Simulation summary

bare NiSi(010), in the setting Pnma, whose b is the shortest axis, Hf atom (bonded to 4 N, and to Si and Ni of the surface) of intact adsorbed Hf(NMe2)4, coverage 0.44 per nm²; r2SCAN on r2SCAN+rVV10 geometries (remark: the thin slab distorts; the surface is metastable, as it has a lower form; partly dissociated, with a bond stretched by over 18%); Hf Bader charge (ground state) 2.23 e; Bader charge on Hf in the core-hole state, including the charge of the hole 1.99 e; Bader electron gain ΔN of the adsorbate in response to core ionization (overestimates the transferred charge) 0.95
(110) superlattice composed of the perovskites BaTiO₃ and BaZrO₃, 1 and 1 cation planes in turn, stress-free, space group P4mm, pseudocubic axes a ≤ b, single domain at 0 K and fixed strain; r2SCAN+rVV10 with PBEsol's Born charges and ε∞ (remark: this method missed its lab check; the cell is polar, so this may be a frozen ferroelectric's response); out-of-plane εr between E = ±1 MV/cm 60.0; change in cross-plane polarization from 0 to 1 MV/cm 5.22 μC/cm2; energy stored per unit volume at 1 MV/cm along the layer normal 2.60 J/cm³
the reaction CH3NCH* → CH2NCH* + H* on Pt(111); harmonic transition-state theory on optB88-vdW//rev-vdW-DF2 (remark: the same calculation in rev-vdW-DF2 missed its lab check on barriers); log10 of the forward rate constant in s⁻¹ at 200 °C 3.9; log10 of the forward rate constant in s⁻¹ at 300 °C 5.3; log10 of the forward rate constant in s⁻¹ at 400 °C 6.4; log₁₀(k_−1/s⁻¹), reverse step, per site with θ = 1 for each reacting adsorbate, T = 300 °C 7.7
Al(CH3)3 adsorbed on Al/Ni-terminated NiAl(110) precovered with 2.1 PF3 per nm², 0.94 nm² cell; rev-vdW-DF2 (remark: this method missed its lab check on clean surfaces); energy of adsorption (negative = exothermic) -0.87 eV; change in adsorption energy relative to the clean surface (positive = weaker binding) 0.04 eV
CaF₂ [Fm3̄m], Ca-site Re; HSE06; spectral width of the emission at T = 300 K (e⁻ capture, initial q = +2) 0.77 eV
non-crystalline In-Ga oxide of metal composition In:Ga = 1:5, O atom (neighbours Ga at 1.82 Å (which has 4 O), Ga at 1.85 Å (3 O), In at 2.35 Å (5 O); 3.48 Å from the defect) at an O vacancy with one H 3.1 Å away (charge 0; as a hydroxyl; the missing O was bonded to 1 In and 2 Ga; the metals nearest to the vacant site are Ga at 1.5 Å, Ga at 1.5 Å, Ga at 3.0 Å, In at 3.0 Å and In at 3.4 Å); r2SCAN (remark: a learned potential made the glass; this form is never the stable one in HSE06); local s spin magnetization inside the PAW sphere 0.006 electrons; l = 1 projected spin population in the atom's PAW augmentation sphere 0.054 electrons
zircon-type HfSiO₄, Si-on-Hf antisite complexed with a Si-on-Hf antisite, charge +3, spin 3/2, about C1 symmetry, nucleus: O with 1 Si at 1.71 Å and 1 Hf at 2.33 Å, 3.05 Å from the atom with the most spin; HSE06; local p-channel spin population (PAW-sphere projection) 0.705 electrons
bare Si0.5Ge0.5(100), with buckled dimers (p(2×2)), surface Si atom (bonded to 2 Si and Ge, and to O of the adsorbate; 0.7 Å below the adsorbate-free surface's top heavy atom) beside intact adsorbed HCOOH, coverage 0.82 per nm²; r2SCAN ΔSCF on r2SCAN+rVV10 geometries (remark: one random arrangement of the alloy); EB(Si 2p3/2) (adsorbate-free surface E_vac = 0, calibrated to one experimental line) 105.09 eV; Si 2p3/2 binding energy shift relative to the substrate peak 0.88 eV; Si 2p3/2 CLS in the initial-state approximation, relative to the substrate peak 0.66 eV; final-state component of the Si 2p3/2 CLS (referenced to the substrate line) 0.22 eV